compound & symmetry & case & functional & remark & result \\
\hline
monoclinic Ta$_{3}$Sc$_{2}$C$_{4}$ & #12 & - & DFT (PBEsol) & - & density of states N(E) averaged over approximately E$_{F}$ ± 0.2 eV 0.315 states/eV per atom; Voigt–Reuss–Hill shear modulus 148.9 GPa; aggregate Young's modulus Y (VRH) 363.5 GPa; ν$_{VRH}$ 0.220; longitudinal sound velocity v$_{l}$ (polycrystalline) 6.436 km s⁻¹; isotropic aggregate V$_{S}$ 3.854 km s⁻¹ \\
Mg2Pd3Sb & P-3m1 & (11-20) surface, 6.8 Å film & r2SCAN meta-GGA & - & density of states N(E) averaged over approximately E$_{F}$ ± 0.2 eV 0.503 states/eV per atom \\
(110) tetragonal PtIrGe$_{4}$ surface & #141 & film thickness 4.2 Å & r2SCAN+rVV10+SOC & - & density of states N(E) averaged over approximately E$_{F}$ ± 0.2 eV 0.427 states/eV per atom \\
(10-10) hexagonal SnFe$_{3}$Hf$_{2}$ surface & #194 & film thickness 8.8 Å & DFT (PBEsol) & - & density of states N(E) averaged over approximately E$_{F}$ ± 0.2 eV 0.847 states/eV per atom; spin polarization around the Fermi energy -21.45 %; largest atomic spin magnetic moment 2.340 μ_B \\
(10-10) hexagonal In$_{6}$Ag$_{3}$Sr$_{2}$ surface & #189 & film thickness 14.6 Å & AM05 & doubtful & density of states N(E) averaged over approximately E$_{F}$ ± 0.2 eV 0.353 states/eV per atom \\
InPdTi & - & thin (10-10)-oriented layer, approx. thickness 8 Å, Mg instead of the outermost In & r2SCAN meta-GGA & - & density of states N(E) averaged over approximately E$_{F}$ ± 0.2 eV 0.802 states/eV per atom \\
BaGa2Si2 & Cmcm & (100) surface, 6.4 Å film & HSE06 hybrid DFT & - & density of states N(E) averaged over approximately E$_{F}$ ± 0.2 eV 0.355 states/eV per atom \\
ZrCuGe & Pnma & (001) surface, 3.7 Å film & HSE06 hybrid DFT & - & density of states N(E) averaged over approximately E$_{F}$ ± 0.2 eV 0.440 states/eV per atom \\
(101) tetragonal PtIr$_{8}$ surface & #139 & film thickness 13.9 Å & r2SCAN+SOC & - & density of states N(E) averaged over approximately E$_{F}$ ± 0.2 eV 1.066 states/eV per atom \\
monoclinic Nb$_{2}$Hf$_{2}$CN$_{3}$ & #10 & - & HISS & - & density of states N(E) averaged over approximately E$_{F}$ ± 0.2 eV 0.316 states/eV per atom \\
(110) orthorhombic Ni$_{2}$CoTe$_{2}$ surface & #72 & film thickness 10.3 Å & DFT (PBEsol) & - & density of states N(E) averaged over approximately E$_{F}$ ± 0.2 eV 0.751 states/eV per atom \\
(110) orthorhombic RhIr$_{2}$Fe surface & #25 & film thickness 4.3 Å & DFT (PBEsol) & not the ground state & density of states N(E) averaged over approximately E$_{F}$ ± 0.2 eV 1.321 states/eV per atom; spin polarization around the Fermi energy 3.37 %; largest atomic spin magnetic moment 2.840 μ_B \\
Y2PdGa & P4/mmm & (110) surface, 12.4 Å film & HSE06 hybrid DFT & doubtful & density of states N(E) averaged over approximately E$_{F}$ ± 0.2 eV 0.504 states/eV per atom \\
(11-20) hexagonal PtRu surface & #187 & film thickness 4.1 Å & r2SCAN meta-GGA & - & density of states N(E) averaged over approximately E$_{F}$ ± 0.2 eV 1.673 states/eV per atom \\
(100) tetragonal CuTi$_{2}$H$_{2}$ surface & #139 & film thickness 9.3 Å & r2SCAN meta-GGA & - & density of states N(E) averaged over approximately E$_{F}$ ± 0.2 eV 0.603 states/eV per atom \\
(11-20) rhombohedral TiCrSiN surface & #160 & film thickness 5.8 Å & DFT (PBEsol) & - & density of states N(E) averaged over approximately E$_{F}$ ± 0.2 eV 0.867 states/eV per atom; spin polarization around the Fermi energy 6.32 %; largest atomic spin magnetic moment 1.109 μ_B \\
orthorhombic Mo$_{5}$V & #65 & - & r2SCAN meta-GGA & - & density of states N(E) averaged over approximately E$_{F}$ ± 0.2 eV 0.501 states/eV per atom \\
(11-20) hexagonal Sc$_{4}$C$_{2}$SbTe surface & #187 & film thickness 5.2 Å & TM & - & density of states N(E) averaged over approximately E$_{F}$ ± 0.2 eV 0.505 states/eV per atom \\
ScNiSn & Pnma & (100) surface, 6.6 Å film & DFT (PBEsol) & - & density of states N(E) averaged over approximately E$_{F}$ ± 0.2 eV 0.899 states/eV per atom \\
(010) monoclinic MoWSiGe$_{3}$ surface & #8 & film thickness 6.5 Å & HSE06 hybrid DFT & - & density of states N(E) averaged over approximately E$_{F}$ ± 0.2 eV 0.598 states/eV per atom \\
Zr2Ni2Ag & P4/mbm & (101) surface, 8.9 Å film & DFT (PBEsol) & - & density of states N(E) averaged over approximately E$_{F}$ ± 0.2 eV 0.891 states/eV per atom \\
(100) tetragonal Rh$_{3}$Ir surface & #139 & film thickness 9.5 Å & HSE06 hybrid DFT & doubtful & density of states N(E) averaged over approximately E$_{F}$ ± 0.2 eV 0.853 states/eV per atom \\
(010) orthorhombic Al$_{6}$CuCo$_{5}$ surface & #65 & film thickness 6.1 Å & vdW-DF2 & doubtful & density of states N(E) averaged over approximately E$_{F}$ ± 0.2 eV 0.530 states/eV per atom \\
(11-20) rhombohedral ZnCuIrSr surface & #160 & film thickness 6.4 Å & mBEEF & - & density of states N(E) averaged over approximately E$_{F}$ ± 0.2 eV 0.494 states/eV per atom \\
monoclinic MnAsS$_{4}$ & #12 & two-dimensional (2D) nanosheet, layer count 2 & r2SCAN+rVV10 & - & density of states N(E) averaged over approximately E$_{F}$ ± 0.2 eV 0.163 states/eV per atom; spin polarization around the Fermi energy -4.59 %; largest atomic spin magnetic moment 2.795 μ_B \\
rocksalt YS & #225 & - & r2SCAN meta-GGA & - & density of states N(E) averaged over approximately E$_{F}$ ± 0.2 eV 0.438 states/eV per atom; Fermi-surface average of v$_{F}$ 9.032 10⁵ m/s \\
(111) cubic Ir$_{6}$Sc$_{2}$B surface & #225 & film thickness 9.2 Å & HSE12s & - & density of states N(E) averaged over approximately E$_{F}$ ± 0.2 eV 0.683 states/eV per atom \\
hexagonal Au$_{2}$Nb & #191 & - & rev-vdW-DF2 & - & density of states N(E) averaged over approximately E$_{F}$ ± 0.2 eV 0.315 states/eV per atom; Fermi-surface average of v$_{F}$ 6.147 10⁵ m/s \\
Mn2Pt6Ni & Fmmm & (001) surface, 11.6 Å film & HSE06 hybrid DFT & not the ground state & density of states N(E) averaged over approximately E$_{F}$ ± 0.2 eV 0.334 states/eV per atom; spin polarization around the Fermi energy -5.18 %; largest atomic spin magnetic moment 4.396 μ_B \\
trigonal Nb$_{2}$Se$_{3}$ & #156 & two-dimensional (2D) nanosheet, 1 layer thick & r2SCAN meta-GGA & - & density of states N(E) averaged over approximately E$_{F}$ ± 0.2 eV 0.452 states/eV per atom \\
(110) tetragonal Sn$_{4}$AgSe$_{5}$ surface & #87 & film thickness 13.0 Å & BEEF-vdW & - & density of states N(E) averaged over approximately E$_{F}$ ± 0.2 eV 0.363 states/eV per atom \\
Ga$_{2}$CoMg & - & thin (010)-oriented layer, with a thickness of about 7 Å, orientation given in the ordered crystal's own axes & DFT-LDA & - & density of states N(E) averaged over approximately E$_{F}$ ± 0.2 eV 0.640 states/eV per atom \\